First-principles data

| compound | symmetry | case | functional | remark | result |
|---|---|---|---|---|---|
| monoclinic digallium triselenide | - | Ga-site Nb (site 2 of 2), substituted fraction x = 1/12 | hybrid DFT (HSE06) | - | substitution energy E_sub 0.97 eV |
| LiYbCu2P2 | P-3m1 | neutral Yb vacancy, 24-atom cell, from the pure elements | SevenNet-l3i5 (machine-learned potential) | - | formation energy 4.37 eV |
| GeBi2Se4 | R3m | 2D sheet, 1-layer | DFT (LDA) | - | cleavage energy 0.34 J m⁻² |
| SnZnS2 | Cm | 2D sheet, 1-layer | DFT (LDA) | doubtful | electron affinity χ 4.30 eV |
| Bi2Sb2SeTe5 | C2/m | Bi-site Mn, substituted fraction x = 1/6 | N12 | - | total spin moment ms of the cell 3.982 μB; maximum spin magnetic moment on a single atom 3.822 μB |
| Ba2Au3Zn4Al | P-4m2 | neutral Zn vacancy defect (site 2 of 3), 40 atoms per supercell, pure elements as reference | optB88-vdW | doubtful: it includes the strain energy of another functional's geometry | formation energy 0.63 eV |
| Zr5AlPb2 | I4/mcm | - | EAM (force field) | doubtful: it relaxed to a cell whose proportions differ from the given one's by over 8% | frequency of the lowest Γ-point optical mode (negative values denote imaginary frequencies) -52.19 cm^-1 |
| BiInSb2Te6 | P1 | neutral Sb vacancy defect (site 2 of 2), supercell size: 30 atoms | r2SCAN+D3(BJ) | - | avg. 1NN radial relaxation around the defect (+ outward, − inward) -0.017 Å; largest atomic shift in the host crystal 0.190 Å |
| KCdCl3 (potassium cadmium trichloride) | Imma | Cl-site S (4-fold site), substituted fraction x = 1/18 | hybrid DFT (HSE06) | - | calculated largest spacing between adjacent energy levels near the Fermi level 1.976 eV; calculated HOMO-LUMO gap 1.976 eV; total spin moment ms of the cell 1 μB; maximum spin magnetic moment on a single atom 0.700 μB |
| RhPd3Te6 | R3 | neutral H interstitial, 30-atom cell | AM05 | - | D(E) averaged from about 0.4 eV below to about 0.4 eV above EF 0.523 states/eV per atom |
| InGa6AlN8 | P-4m2 | - | DFT (r2SCAN) | - | lattice constant a 6.437 Å; c-axis lattice parameter 4.545 Å |
| Sn2WMo2S10 | P1 | Sn-site Bi, substituted fraction x = 1/4 | hybrid DFT (HSE06) | - | calculated largest spacing between adjacent energy levels near the Fermi level 0.343 eV; calculated HOMO-LUMO gap 0.000 eV |
| CsRb3OBr2 | Immm | - | hybrid DFT (HSE06) | - | average distance from Cs to the nearest atom 2.865 Å |
| BaMg (110) surface | P4/mmm | film thickness 12.2 Å | DFT (LDA) | - | D(E) averaged from about 0.2 eV below to about 0.2 eV above EF 0.860 states/eV per atom |
| BiSbSe3 | Pmn21 | - | TASK | - | calculated largest spacing between adjacent energy levels near the Fermi level 1.424 eV; calculated HOMO-LUMO gap 1.424 eV |
| Sr3Cu2Ge3 (001) surface | Cmcm | film thickness 7.9 Å | WC | doubtful: it includes the strain energy of another functional's geometry | E_surf 0.98 J m⁻² |
| ScAgP2O7 | C2 | neutral Cu interstitial, 33-atom cell | PBEsol+U | doubtful | total spin moment ms of the cell 0.002 μB; maximum spin magnetic moment on a single atom 0.000 μB |
| ilmenite-type cadmium metastannate | - | Sn-site Ca, substituted fraction x = 1/8 | DFT-PBEsol | - | total spin moment ms of the cell 2 μB; maximum spin magnetic moment on a single atom 0.171 μB |
| Ca4Ag3Ge | R-3m | neutral interstitial B, 32 atoms per supercell, pure elements as reference | MACE-MPA-0 (machine-learned potential) | - | formation energy 1.45 eV |
| SrMg2PtGe | I4mm | neutral Ge vacancy defect, 25 atoms per supercell, pure elements as reference | hybrid DFT (HSE06) | doubtful: it includes the strain energy of another functional's geometry | formation energy 1.39 eV |
| VMo2TaS8 | Pmm2 | Mo-site W (site 2 of 2), substituted fraction x = 1/4 | OFR2 | doubtful: it includes the strain energy of another functional's geometry | substitution energy E_sub 0.22 eV |
| Y2CoZn (110) surface | P4/mmm | film thickness 4.8 Å | DFT (r2SCAN) | doubtful | D(E) averaged from about 0.2 eV below to about 0.2 eV above EF 1.002 states/eV per atom |
| Ti2Pt2Se5Te3 | P3m1 | neutral Se vacancy (site 1 of 5), 36-atom cell, from the pure elements | DFT (LDA) | doubtful: it includes the strain energy of another functional's geometry | formation energy 1.79 eV |
| TiCoPdGa | I-4m2 | neutral Ti vacancy defect, supercell size: 32 atoms | hybrid DFT (HSE06) | - | D(E) averaged from about 0.4 eV below to about 0.4 eV above EF 0.324 states/eV per atom |